ZrMg3Ca6Li2S12 (No. 5) | r2SCAN+rVV10 | net moment: 0.00 μB per atom
IrIn19Bi12O48 (No. 148) | r2SCANh | net moment: 0.00 μB per atom